First-principles data

Cu (Fm-3m), Mn-O pair (Mn on Cu's site and interstitial O), 108-site supercell, 1.85 Å apart, sharing 3 host neighbours, O beside 3 Cu; RPBE on rescaled r2SCAN geometries (remark: not checked against measurements); E_bind (> 0 attractive, < 0 repulsive) 0.256 eV
amorphous Ga-Zn-O with Ga:Zn = 1:2, O atom (bonded to 4 Zn at 1.95 to 2.01 Å), defect-free, melt-quenched sample 6; LAK on r2SCAN geometries (remark: such values missed their lab check; a learned potential made the glass); ¹⁷O quadrupole coupling constant (C_Q) 2.66 MHz
hydroxylated anatase TiO2(001) (4.7 terminal OH nm⁻²), reaction O-H* + AlMe2(OiPr) → O-AlMe(OiPr)* + CH4 (first ligand exchange), 1.28 nm² simulation cell; r2SCAN+rVV10; transition-state interatomic distance of the H–C bond made in the reaction 1.51 angstrom; transition-state interatomic distance of the Al–O bond made in the reaction 1.91 angstrom; d(O–H) at the TS (bond cleaved) 1.14 angstrom; d(Al–C) at the TS (bond cleaved) 2.12 angstrom; lower bound on the size of the imaginary frequency along the reaction coordinate at the TS 996 1/cm
W substituting for Ru at the Σ3 (111)[1-10] symmetric tilt grain boundary in CsCl-type RuAl, 3.24 solute atoms per nm²; r2SCAN + Landauer transport (remark: this method missed its lab check on pure metals' clean boundaries; may not be converged); segregation-induced change in GB specific resistance 0.7 fΩ m²; resistance–area product (RA) 2.20 fΩ m²; R̄ 75.3 %; areal Landauer conductance 0.3419 ×10¹⁵ S/m²
a Ge vacancy with added 3 H near the interface of pseudomorphic Si0.5Ge0.5 on Si(001), 3.5 Å into the Si0.5Ge0.5 from interface 1; DFT-r2SCAN (remark: one site in one model; shallow levels aren't counted); preferred charge state in the p-type limit (Fermi level at the Si0.5Ge0.5 VBM) 0.00 e; stable defect charge state at E_F = E_C of Si0.5Ge0.5 -1 e
bare Si(100), with buckled dimers (p(2×2)), band of the bend of CH bonded to two C and Hf (mixed with the C-C stretch of CH bonded to two C and Hf; the 4th highest in wavenumber of 6 such; 2 modes per cell) at the reacting site after the step HfCp(NMe2)3 → Hf(C5H5)(NMe2)2* + NMe2*, 1.2 nm² cell; r2SCAN+rVV10 (remark: not checked against measurements; the product may have lower forms); I_IR per cell (E ⊥ surface) 4.1 km/mol
MoO2Br2(a) → MoO2Br(a) + Br(a) on Si-terminated Mo3Si(110) predosed to a coverage of 11.8 O atoms/nm², periodic surface cell of 1.35 square nanometres; harmonic transition-state theory on rev-vdW-DF2 (remark: this method missed its lab check on clean surfaces' barriers; the surface itself rearranges; the layer rearranges into a higher form than its reference, and a lower one may exist; the layer has a lower arrangement that the search missed; the saddle has no imaginary mode on a rigid slab); log10 of the rate constant of the forward reaction in s⁻¹ at 200 °C 8.8; log10 of the rate constant of the forward reaction in s⁻¹ at 300 °C 9.5; log10 of the rate constant of the forward reaction in s⁻¹ at 400 °C 9.9
the reaction cyclo[CCH2CH2CHCHCH2CH2CH]* → cyclo[CCH2CH2CHCHCH2CHCH]* + H* on Rh(100); rev-vdW-DF2; d_TS(C-H), breaking bond 1.37 angstrom; imaginary frequency of the transition state (magnitude, rigid slab) 492 1/cm; Bader charge on the adsorbate in the transition state (net) -0.31 e; zero-point energy correction to the forward activation energy -0.11 eV
gallium(III) nitride (GaN), Cd_Ga-Ge_Ga complex, charge +1, spin 1/2, about C1 symmetry, nucleus: N with 3 Ga at 1.90 to 1.93 Å and 1 Cd at 2.13 Å, 3.54 Å from the atom with the most spin; PBEsol on HSE06 geometries; ¹⁴N isotropic hyperfine coupling constant 1.31 MHz; nitrogen-14 anisotropic hyperfine parameter (A∥ − a)/2 3.03 MHz; quadrupolar coupling constant C_Q for nitrogen-14 0.60 MHz; net spin within the atom's Voronoi cell 0.060 electrons
aqueous oxidation of the Si-Sb bond of SiH2(OH)-SbH2 (a cluster model of antimony-doped silicon) by peracetic acid with HF, one-step oxidation by 1 molar preassociated etchant with 3 added explicit waters; ωB97M-V/SMD//B3LYP-D4 (remark: this method missed its lab check; the change with temperature is unreliable); Gibbs free energy barrier at 80 °C (largest rise from the reactants or any preceding minimum) 87.5 kJ/mol; log10 of the per-bond transition state theory rate in s⁻¹ at 80 °C with 1 M preformed etchant complex -0.1
α-quartz SiO2 (P3221), Ge on Si's site next to interstitial Cu, charge +1, atom: Ge with 4 O at 1.71 to 1.79 Å, part of the defect; HSE06 ΔSCF on r2SCAN geometries (remark: such values missed their lab check); ΔE_B(Ge 2p) relative to Ge_Si (q = 0) 1.22 eV
hexagonal lanthanum(III) oxide (P-3m1), Zr_La-Va_O complex, charge -2, spin 3/2, on the O site with 4 La at a mean 2.39 Å, about C3v symmetry, nucleus: Zr with 3 O at 2.06 Å, part of the defect, 3.42 Å from the atom with the most spin; DD-PBE0 on HSE06 geometries (remark: hardly checked against measurements for such a metal; the isotropic part lacks core polarization); ⁹¹Zr dipolar hyperfine term T (A∥ = a_iso + 2T) -1.63 MHz
clean (110) surface of tantalum, surface Ta atom (bonded to 10 Ta, and to C of the adsorbate; level with the adsorbate-free surface's top heavy atom; one of 3 alike) beside intact adsorbed aniline, areal coverage of 0.81 per square nanometer; r2SCAN+rVV10; minimum bond distance r_min(Ta–Ta) 2.73 angstrom; maximum bond distance r_max(Ta–Ta) 3.33 angstrom; Ta–C(ads) bond length 2.62 angstrom
initially bare rutile SnO2(110), after replacing 7.0 O per nm² by S, 1.29 nm² cell; r2SCAN+rVV10 (remark: sensitive to the slab's thickness); broken back-bond count per simulation cell 0
amorphous In-Zn-O with In:Zn = 1:5, Zn atom (bonded to 4 O; 3.56 Å from the defect) at an O vacancy holding one H (charge -1; as H on metal; the missing O was bonded to 1 In and 3 Zn; nearest metals Zn at 1.6 Å, Zn at 1.9 Å, In at 2.1 Å, Zn at 2.5 Å and Zn at 3.1 Å); LAK on r2SCAN geometries (remark: such values missed their lab check; a learned potential made the glass; it may ionize in a larger cell; metals trap two of the electrons, and in HSE06 such forms are almost never as stable as charge +1); QCC C_Q for Zn-67 16.1 MHz
OH-covered a-HfO2 (6.7 per nm²), one impact of a neutral 25 eV Ar atom, target at 0 K, bombarded at normal incidence, line of incidence 1.81 Å from H (0.8 Å below the surface) and 1.95 Å from O (1.2 Å below), depth zero at the highest host atom, negative on the vacuum side; r2SCAN molecular dynamics (remark: the total energy wasn't well conserved; one trajectory, not a mean; a learned potential made the glass); kinetic energy of the target slab 176.4 fs into the simulation 6.93 eV; kinetic energy of the target slab 216.9 fs into the simulation 6.22 eV
the aqueous equilibrium [Cu(H2O)4]⁺ + C7H3NO4²⁻ ⇌ [Cu(C7H3NO4)(H2O)]⁻ + 3 H2O, ligand, in any protonation state: dipicolinate; PBE0-D3(BJ)/SMD//B3LYP-D4 with no outer waters (remark: the same calculation in ωB97M-V/SMD missed its lab check; the method's mean absolute error on like measurements is 10.0 log units); log stability constant (log₁₀ K) at 25 °C 14.6
decomposition step of surface-bound cyclic CH(O)CH2CH2CHCHCH2CH2CH to cyclic C(O)CH2CH2CHCHCH2CH2CH plus adsorbed H on Pt(111); RPBE//rev-vdW-DF2 (remark: not checked against measurements); Δ_rE for separately adsorbed species -0.94 eV
N on O's site with added F near the interface of amorphous SiO2 on amorphous InGaZnO4, 1.3 Å into the amorphous InGaZnO4 from interface 1; DFT-HSE06 (remark: one site in one model; its depth differs with its charge; this method missed its lab check); isotropic N-14 hyperfine coupling constant of the atom with the largest spin density, charge state -1 34.2 MHz
isolated Pt adatom at a close-packed step edge of V(110); transition-state theory on r2SCAN+rVV10 with PBEsol's prefactor (remark: this method missed its lab check on barriers); per-path rate constant for adatom hopping on the terrace at 25 °C 1700 s⁻¹; per-path rate constant for adatom hopping on the terrace at 100 °C 100000 s⁻¹; per-path rate constant for adatom hopping on the terrace at 250 °C 1.1e+07 s⁻¹; per-path rate constant for adatom hopping on the terrace at 400 °C 1.5e+08 s⁻¹
amorphous Ga-Zn-O with Ga:Zn = 2:1, Ga atom (bonded to 4 O; 3.74 Å from the defect) at an O vacancy with one H 4.1 Å away (charge -1; as H on metal; the missing O was bonded to 2 Ga and 1 Zn; the metals nearest to the vacant site are Zn at 1.3 Å, Ga at 1.4 Å, Ga at 2.5 Å, Ga at 3.3 Å and Ga at 3.7 Å); DFT-r2SCAN (remark: such values missed their lab check; a learned potential made the glass; metals trap two of the electrons; includes a lasting rearrangement of the glass); ⁷¹Ga NMR quadrupolar coupling parameter C_Q 16.1 MHz; η (EFG) 0.70
InGaZnO4 (amorphous, initially bare) after 2-for-1 substitution of Cl for O at 7.7 O sites per square nanometer, in-plane supercell area: 1.16 nm2; r2SCAN+rVV10 (remark: a rebuilt layer, which a real surface needn't reach; one patch of a glass that a learned potential made); mean net Bader charge before modification, lifted surface Zn atoms bonded to 3 added Cl atoms 1.28 e; mean Bader charge after the modification, lifted surface Zn bonded to 3 Cl of the added atoms 1.25 e; initial mean length of the Zn–O back bonds that survive modification, for surface Zn that ends up lifted and bonded to 3 added Cl 1.866 angstrom; mean bond length after surface treatment for the retained back bonds to oxygen of a lifted surface zinc atom binding 3 added Cl 1.883 angstrom
Cu2Al3 (P-3m1), free-standing 0.62 nm diameter [10-10] nanowire, 15 atoms per repeat, as Al9Cu6; DFT-r2SCAN (remark: magnetic here, unlike the bulk, perhaps spuriously); average change in bond distances from the unrelaxed bulk cut to the optimized geometry -1.0 %; largest center-to-center distance between atoms across the nanowire 5.1 angstrom
hydrolytic cleavage of the gallium–oxygen bond of the Ga2O3 model compound GaF2(H2O)-OGa(OH)2(H2O) by H2O in an aqueous medium, hydrolysis in pure water, 3 additional explicit water molecules; r2SCAN-D4/SMD//B3LYP-D4 (remark: this method missed its lab check; includes the metal's uptake of water; the metal may hold too few waters; forms with a further bridge, which can be much lower, were left out); free energy of the product complex with respect to the isolated reactants at 25 °C -30.6 kJ/mol
amorphous In-Ga-Zn-O (In:Ga:Zn = 10:1:1), O atom (bonded to 3 In and 1 Zn; 3.32 Å from the defect) at an O vacancy holding one H (charge -1; as H on metal; the missing O was bonded to 4 In; nearest metals In at 2.0 Å, In at 2.4 Å, Zn at 2.6 Å, In at 2.8 Å and In at 2.8 Å); DFT-r2SCAN (remark: such values missed their lab check; a learned potential made the glass; it may ionize in a larger cell; metals trap two of the electrons, and in HSE06 such forms are almost never as stable as charge +1; includes a lasting rearrangement of the glass); ¹⁷O quadrupole coupling constant (C_Q) 0.94 MHz; η (EFG) 0.72
HfAl (Cmcm), C at a vacancy of Al near Al on Hf's site; DFT-r2SCAN (remark: another form has nearly the same energy); point-defect relaxation volume from a 192-site supercell calculation -4.8 Å3; shortest defect–Al distance 2.08 angstrom
a-In2O3, In atom (neighbours O at 2.09, 2.13, 2.16 and 2.19 Å; H at 1.84 Å; nearest metal In at 3.19 Å; 1.84 Å from the defect) at an O vacancy with one H 2.5 Å away (charge -1; as H on metal; the missing O was bonded to 3 In; the metals nearest to the vacant site are In at 1.7 Å, In at 2.0 Å, In at 2.5 Å, In at 3.3 Å and In at 4.0 Å); LAK ΔSCF on r2SCAN geometries (remark: not checked against measurements; a learned potential made the glass; it may ionize in a larger cell; metals trap two of the electrons, and in HSE06 such forms are almost never as stable as charge +1; without the cell's charged background, about 0.2 eV higher per unit of positive charge); In 3d binding energy relative to the average for indium in the defect-free film 0.02 eV
cubic diamond (carbon), Mg_C-Si_C complex, energetically preferred configuration in each charge state; DD-r2SCAN; lowest principal value of the force dipole tensor at defect charge q = 0 (positive when it dilates the crystal) 10.5 eV; second-largest principal component of the elastic dipole tensor for charge state 0 (positive if the defect expands the lattice) 61.2 eV; highest principal component of the elastic dipole tensor, P_max (charge state 0, positive for expansion of the host) 61.2 eV
rhenium (Re) (P6_3/mmc), free-standing (10-10) slab, 0.72 nm thick,, thickness 6 atomic layers, two Re-terminated surfaces, each cut 0.80 Å above the underlying layer, T = 300 K, I ∥ [0001]; PBEsol + non-self-consistent spin-orbit coupling on rescaled r2SCAN geometries (remark: not checked against measurements); width-normalized ballistic conductance 8.57 G₀/nm; Sharvin conductance per unit area 0.929 ×10¹⁵ S/m²; specific ballistic conductance (G/A) divided by its bulk value 0.934; bulk-normalized conductivity (CRTA, same τ as bulk) 0.532
solid Sr(C2H12B2N)2(dme) (C2H12B2N has SMILES [BH3-][N+]([BH3-])(C)C), molecular crystal, sp. gr. P-1, Z(primitive) = 4, assumed isotypic with the Ca analogue; rev-vdW-DF2; density 1.132 g/cm3
amorphous In-Ga-Zn-O (In:Ga:Zn = 5:1:3), Zn atom (bonded to 4 O; 3.36 Å from the defect) at interstitial H (charge -1; as H on metal; nearest metals In at 1.8 Å, In at 2.0 Å, Zn at 2.5 Å, Zn at 2.7 Å and In at 2.9 Å); DFT-r2SCAN (remark: such values missed their lab check; a learned potential made the glass; usually not the lowest form at this charge); QCC C_Q for Zn-67 -21.5 MHz; η (EFG) 0.45
(100) HfF4, ligand transfer F* + Ti(NMe2)4 → NMe2* + TiF(NMe2)3, which hands NMe2 to a top Hf atom (originally bonded to 6 F), in-plane supercell area: 1.52 nm2; rev-vdW-DF2//r2SCAN+rVV10 (remark: r2SCAN+rVV10 missed its lab check on barriers; a higher saddle may lie on the way; a lower path may exist); activation energy from the adsorbed state 0.17 eV; TS energy relative to separated reactants -1.38 eV; reverse activation energy from the adsorbed products 0.16 eV